Calculated properties

interstitial-type H defect near the interface of a monoclinic HfO2(001) layer on non-crystalline SiO2, 5.6 Å into the monoclinic HfO2 from interface 2, bonded to 1 O at charge +1, bonded to 3 Hf at charge -1 by HSE06 (remark: one site in one model; shallow levels aren't counted; its depth differs with its charge) -> stable charge state with the Fermi level at the VBM of monoclinic HfO2 1 e, lowest-formation-energy charge state for EF at the conduction band edge of m-HfO2 -1 e